Simulation summary

| formula | symmetry | case | theory | remark | result |
|---|---|---|---|---|---|
| amorphous SiO2 | - | one Ne atom, at one cell's bottleneck, in a ring of 7 Si and 7 O atoms, centred 2.05 Å from the nearest atom of the undisturbed glass, closest contact Ne to O 2.49 Å | transition-state theory on r2SCAN+rVV10 | not checked against measurements; a learned potential made the glass; uncertain by an order of magnitude or more | log₁₀[P/(mol m⁻¹ s⁻¹ Pa⁻¹)] (that cell, dilute gas, 25 °C) -18.1; log₁₀[P/(mol m⁻¹ s⁻¹ Pa⁻¹)] (that cell, dilute gas, 200 °C) -16.5; log₁₀[P/(mol m⁻¹ s⁻¹ Pa⁻¹)] (that cell, dilute gas, 400 °C) -15.6; log₁₀[P/(mol m⁻¹ s⁻¹ Pa⁻¹)] (that cell, dilute gas, 900 °C) -14.7 |
| tetragonal (P42/nmc) phase of Hf0.5Zr0.5O2 doped with Gd on 12.5% of cation sites, with 3.12% of the O sites vacant for charge compensation | - | relaxed lattice parameters and positions (zero stress), one Hf14Zr14Gd4O62 SQS, no configurational averaging | DFT (PBEsol) | not checked against measurements; the tetragonal cell is distorted, and is tetragonal only on average; nearer to cubic than to tetragonal | shortest pseudocubic lattice parameter 5.115 Å; middle pseudocubic lattice parameter 5.126 Å; largest of the three pseudocubic cell lengths 5.130 Å |
| B19 IrMo | Pmma | relaxed using the r2SCAN functional, b the shortest axis and c the longest | r2SCAN + Boltzmann transport with a constant mean free path | this method missed its lab check | ordinary R_H at 295 K (H ∥ a, low-field limit, negative if electron-like) 1.87 ×10⁻¹⁰ m³/C; ordinary Hall coefficient for B ∥ b and ω_cτ ≪ 1 at 295 K (R_H < 0 for electrons) 1.62 ×10⁻¹⁰ m³/C; ordinary weak-field Hall coefficient at 295 K with the field along the c axis (negative for electron-like carriers) 0.684 ×10⁻¹⁰ m³/C; direction-averaged ordinary low-field Hall coefficient R_H at 295 K (negative for electrons) 1.39 ×10⁻¹⁰ m³/C |
| gas-phase dissociation BMeF → BF + CH3 | - | - | B2GP-PLYP-D3(BJ)//ωB97X-D3(BJ) | not checked against measurements | bond cleavage energy at 0 K 2.17 eV |
| (2×2)-O_hcp/Ru(0001) at θ_O = 0.25 | - | O atom (bonded to C, and to 2 Ru of the surface; accepting an H bond from O) of intact adsorbed hexafluoroacetylacetone (enol), adsorbed at a surface density of 0.99 × 10¹⁴ per cm² | PBEsol ΔSCF on r2SCAN+rVV10 geometries | not checked against measurements | core-level O 1s binding-energy shift (relative to O bonded to C in gaseous Hhfac, after adding the adsorbate-free surface's work function) -2.55 eV |
| free-standing (110) slab of monoclinic (P21/c) ZrO2 with 5 cation layers | - | clean surface | HSE06 on r2SCAN+rVV10 geometries | not checked against measurements; the k-mesh can miss a band edge | E_vac − E_VBM at the surface with the higher E_vac 6.34 eV; lower of the two faces' vacuum levels minus the valence band edge energy 6.31 eV; E_vac − E_CBM at the surface with the higher vacuum level 1.54 eV; E_vac − E_CBM on the side where the vacuum level is lower 1.52 eV; calculated band-gap energy (counting any surface states) 4.79 eV |
| bare NiAl(110) | - | surface Al atom (bonded to 6 Ni and 3 Al, and to O of the adsorbate; 0.1 Å above the adsorbate-free surface's top heavy atom) beside reacted W(CO)6 (split into C5O5W (on Al and Ni) and CO (on Ni)), coverage 1.08 per nm² | r2SCAN+rVV10 | other products may be lower | shortest Al–Ni bond 2.41 Å; max. Al-Ni bond distance 2.62 Å; shortest Al–Al bond 2.78 Å; upper end of the Al–Al bond-length range 2.98 Å; r(Al_surf–O_ads) 1.97 Å |
| the reaction CH2CHCH2* → CH2CCH2* + H* on Mo(321) | - | - | rev-vdW-DF2 | - | d_TS(C-H), breaking bond 1.67 Å; imaginary frequency of the transition state (magnitude, rigid slab) 921 cm⁻¹; q_ads(TS), net Bader charge -1.26 e; change in forward activation energy on including zero-point energy -0.22 eV |
| (2×1)-reconstructed Si(100) surface with one Si–OH and one Si–H per dimer, all Si–OH on the same side of the row | - | reacted EtCOOH (inserted into a surface Si-Si bond), adsorbed at a surface density of 0.85 × 10¹⁴ per cm² | r2SCAN on r2SCAN+rVV10 geometries | other products may be lower | adsorbate-induced vacuum level shift relative to the adsorbate-free surface -0.27 eV |
| initially clean bixbyite Y2O3(111) after adsorption of 0.5 HCl/nm² | - | lateral cell area of 1.94 nm² | r2SCAN+rVV10 | from a provisional projection | mean H-O ICOHP for added hydrogen bonded to 1 O -9.35 eV; mean ICOBI per H–O bond, added H with 1 O neighbours 0.82 |
| SiH2Cl2 adsorbed on bare amorphous InGaZnO4 | - | coverage 0.86 per nm², reacted: split into SiH2Cl (on O and Zn) and Cl (on Ga), 1 Si-Cl bond opened | r2SCAN+rVV10 | not checked against measurements; one small patch, and a learned potential made the glass; other products may be lower | reactive adsorption energy relative to the gas-phase molecule (negative = exothermic) -2.95 eV |
| Ni3Ca2Ge2 | Pmma | r2SCAN-relaxed structure, b < c < a | LAK | - | product of bulk resistivity and electron mean free path for current along a, with constant mean free path 17.7 ×10⁻¹⁶ Ω m²; ρ₀λ product along b (constant mean free path approximation) 12.9 ×10⁻¹⁶ Ω m²; ρ₀λ product along c (constant mean free path approximation) 79.3 ×10⁻¹⁶ Ω m²; ρ·λ (constant-MFP model, with ρ taken as 3/Tr σ) 20.5 ×10⁻¹⁶ Ω m² |
| pristine Cu(111) | - | reaction acetone → C3H5O* + H* (by C-H scission), lateral cell area: 0.88 nm² | r2SCAN+rVV10 | - | Bader atomic charge of the C atom taking part in the reaction, at the transition state -0.10 e; Bader atomic charge of the H atom taking part in the reaction, at the transition state -0.11 e |
| gas-phase dissociative ionization e⁻ + BMe2(OEt) → BMe(OEt) + CH3⁺ + 2 e⁻ | - | - | PBE0-D3(BJ)//ωB97X-D3(BJ) | not checked against measurements | thermochemical threshold at 0 K 14.22 eV |
| amorphous HfO2 with 6.7 OH per nm² | - | reaction [C4H10O3P]H* + MoCl5 → [C4H10O3P]MoCl4* + HCl at a full inhibitor layer of butylphosphonic acid (bound by BuPO3H2 + OH* → PC4H10O3* + H2O; 3.3 per nm²), 1.19 nm² cell | r2SCAN+rVV10 | not checked against measurements; one patch of a glass that a learned potential made; the separated products may be too high | E(separated products) − E(separated reactants) 0.56 eV |
| the gas-phase reaction Al(N(CH3)2)2(EtCp) → Al(cyclo[C(CHCH3)CHCHCHCH])(N(CH3)2) + HN(CH3)2 | - | - | PBE0-D3(BJ) | the same calculation in ωB97M-V missed its lab check on main-group barriers; the saddle lies below the separated products | activation enthalpy at 298 K (one step) 132.5 kJ mol⁻¹; activation entropy at 298 K and 1 bar (one step) -9 J/(mol K) |
| individual Sn adatom on the bare Ta-terminated (0001) face of θ-phase TaN | - | - | RPBE | the same calculation in r2SCAN+rVV10 missed its lab check on metal adatoms | energy of adsorption from the free atom (negative for stable adsorption) -3.969 eV |
| gas-phase reaction SbBr3 + HF → SbFBr2 + HBr | - | - | transition-state theory on ωB97M-V//PBE0-D3(BJ) | not checked against measurements; the barrier from the reactants' complex may be much higher | log10(k′/s⁻¹), with k′ the pseudo-first-order rate constant at 100 Pa co-reactant and 200 °C -3.6; log10(k′/s⁻¹), with k′ the pseudo-first-order rate constant at 100 Pa co-reactant and 300 °C -2.4; log10(k′/s⁻¹), with k′ the pseudo-first-order rate constant at 100 Pa co-reactant and 400 °C -1.6 |
| L10 TiAl(101) / 7 atomic planes of Ta-terminated rock-salt TaN(111) / L10 TiAl(101) junction | - | layers named in order from the bottom, domain matching 8:13:8 in surface cells, strain within 1.2%, close-packed rows offset in azimuth by 14° then 14° relative to the preceding layer, two leads crystallographically aligned | LDA + Landauer transport | the same calculation in r2SCAN missed its lab check on sharp joins of pure metals; an idealized interface; its magnetic state is unsure | specific resistance 2.45 fΩ m²; mean electron reflectivity 68.2 %; areal Landauer conductance 0.2785 ×10¹⁵ S/m² |
| perovskite-phase SrHfO3 with 1 gallium substituted for hafnium and 1 hydrogen interstitial for every 8 formula units | - | minimum-energy configuration among those sampled, fully optimized, P1 symmetry, a ≤ b ≤ c in pseudocubic notation | DFT (PBEsol) | the same calculation in r2SCAN+rVV10 missed its lab check | polar soft-mode frequency ω_SM along a 208 cm⁻¹; wavenumber of the soft transverse optical phonon polarised along b 196 cm⁻¹; soft-mode frequency along the c axis 183 cm⁻¹; relative contribution of the soft mode to the lattice dielectric constant along a 0.10; b-axis soft-mode contribution normalized to the b-axis ionic dielectric constant 0.09; soft-mode fraction of the ionic dielectric constant along c 0.13 |
| gaseous ZnEt2(NHMe2) | - | name: (dimethylamine)diethylzinc | ωB97X-D3(BJ) | - | distance between the central Zn atom and a coordinating C atom 1.983 Å; interatomic distance d(Zn-N) 2.281 Å; C–Zn–C angle 157 °; min ∠C-Zn-N 101 °; widest angle at zinc between Zn–C and Zn–N bonds 102 ° |
| amorphous Al2O3 surface bearing 7.2 OH groups per nm² | - | reaction [CHO2]* + MoO2Cl2 → Cl* + [CHO2]MoO2Cl* at a full inhibitor layer of HCOOH (bound by HCOOH + OH* → CHO2* + H2O; 4.5 per nm²), lateral cell area 1.11 nm², under 10 Pa of gas | transition-state theory on optB88-vdW//r2SCAN+rVV10 | not checked against measurements; an unconfirmed saddle; one patch of a glass that a learned potential made; other bonds change too; the product can fall back, so it assumes a further step that takes 1 s; the slab has a lower form; with estimated vibrations | log10 of the net rate per site in s⁻¹ at 250 °C, for this reaction in the absence of competing ones -9.0; log10 of the net rate per site in s⁻¹ at 400 °C, for this reaction in the absence of competing ones -10.1; log10 of the net rate per site in s⁻¹ at 550 °C, for this reaction in the absence of competing ones -10.9 |
| a-Si3N4 slab terminated by NH2 (4.3 nm⁻²) and NH (4.3 nm⁻²) | - | reaction N-H* + MoO2Cl2 → N-MoO2Cl* + HCl at a full inhibitor layer of 1,2,4-triazole (bound by triazole + NH2* → C2H2N3* + NH3; 3.4 per nm²), lateral cell area 1.16 nm², under 10 Pa of gas | transition-state theory on ωB97M-V//r2SCAN+rVV10 | not checked against measurements; its edge-sharing tetrahedra may be unusually reactive; one patch of a glass that a learned potential made; other bonds change too; the slab has a lower form; with estimated vibrations | log10 of the net rate per site in s⁻¹ at 250 °C, for this reaction in the absence of competing ones -5.3; log10 of the net rate per site in s⁻¹ at 400 °C, for this reaction in the absence of competing ones -4.2; log10 of the net rate per site in s⁻¹ at 550 °C, for this reaction in the absence of competing ones -3.5 |
| carborundum | P6_3mc | interstitial Al at the Si core of the basal 90° Shockley partial, 4H polytype, Burgers vector 1/3⟨1-100⟩, line along ⟨11-20⟩, glide plane (0001), core structure: glide set, with the double-period reconstruction, one defect per 12.3 Å of line | HSE06 on r2SCAN geometries | the same calculation in r2SCAN missed its lab check in Si | dislocation binding energy for a Fermi level 0.6 eV above the valence band maximum, positive if attractive 0.98 eV; dislocation binding energy for a Fermi level 2.91 eV above the valence band maximum, positive if attractive 4.28 eV |
| gas-phase dissociative ionization e⁻ + EtCp → C7H8 (SMILES CCC1=CC=C[C]1) + H⁺ + 2 e⁻ | - | parent molecule: ethylcyclopentadienyl radical | ωB97M-V//ωB97X-D3(BJ) | not checked against measurements | thermochemical threshold at 0 K 18.36 eV |
| CoAl(110) / cubic 3C-SiC(111) (Si-terminated) coincidence interface containing interstitial O | - | 1 solute per 0.90 nm², 8:11 surface unit cell match, twist angle 12.4°, SiC strain 3.1% and -3.3% | DFT (PBEsol) | not checked against measurements; an idealized interface, with no sites tried inside the SiC; the host has moments that may be an artifact; the interface was relaxed in a higher electronic state | minimum segregation energy over all sites, referenced to an interstitial site in bulk CoAl (negative = attractive) -3.34 eV |
| elementary step SiFI2* + * → SiI2* + F* on tetragonal WSi2(112) with Si termination | - | - | RPBE//rev-vdW-DF2 | not checked against measurements; the surface itself rearranges; a pose with a barely broken bond is lower | reaction energy relative to isolated adsorbed species, without coadsorbate interactions -0.39 eV |
| cobalt disilicide | Fm-3m | 0.2 at% Co above stoichiometry | PBEsol + transition-state theory with r2SCAN vibrations | the same calculation in r2SCAN missed its lab check on diffusion in compounds; the vibrations may not be converged with the k-points; a lower path may exist | lg D of Si at 100 °C, mass-transport diffusivity rather than tracer diffusivity, D in cm² s⁻¹ -54.1; lg D of Si at 300 °C, mass-transport diffusivity rather than tracer diffusivity, D in cm² s⁻¹ -35.5; lg D of Si at 400 °C, mass-transport diffusivity rather than tracer diffusivity, D in cm² s⁻¹ -30.3 |
| aqueous cleavage of the Si-Ge bond of Si(OSiH3)(GeH3)2-GeH3 (a cluster model of SiGe under its native oxide) by water | - | 3 additional explicit water molecules, pure water, direct pathway without an adduct | PBE0-D3(BJ)/SMD//B3LYP-D4 | this method missed its lab check; the change with temperature is unreliable; ωB97M-V's barriers for Ge and SiGe are far above those from measured etch rates | log₁₀(k_TST/s⁻¹) per bond (pure H₂O, 80 °C) -0.9; log₁₀(k_TST/s⁻¹) per bond (pure H₂O, 160 °C) 0.1 |
| amorphous oxide of In and Zn in the atomic ratio 1:2 | - | O atom (bonded to 3 In and 1 Zn; 2.63 Å from the defect) at interstitial H (charge +1; as a hydroxyl; nearest metals Zn at 2.5 Å, In at 2.5 Å, In at 2.7 Å, In at 2.7 Å and In at 2.8 Å) | r2SCAN meta-GGA | such values missed their lab check; a learned potential made the glass; the sign means little, as η is near 1 | ¹⁷O quadrupolar coupling constant C_Q -2.30 MHz; asymmetry η_Q of the quadrupole coupling tensor 0.91 |
| an isolated pair of neutral Si and Pb atoms | - | lowest electronic state found, positive if the Pb end is positive | scalar-relativistic r2SCAN | - | electric dipole moment μ(r = 0.6 Å) -0.43 D; electric dipole moment μ(r = 0.7 Å) -1.81 D; electric dipole moment μ(r = 0.8 Å) -0.94 D; electric dipole moment μ(r = 0.9 Å) 0.00 D; electric dipole moment μ(r = 1 Å) 0.26 D; electric dipole moment μ(r = 1.1 Å) 0.34 D |
| gas-phase electron-impact dissociative ionization CF3OH + e⁻ → OH⁺ + CF3 + 2e⁻ | - | parent molecule: trifluoromethanol | B2GP-PLYP-D3(BJ)//ωB97X-D3(BJ) | this method's mean absolute error is over its lab check's limit | thermochemical threshold at 0 K 17.67 eV |